PdPt7 (space group Fm-3m, cubic) / TM / cell volume per atom 15.0 Å³/atom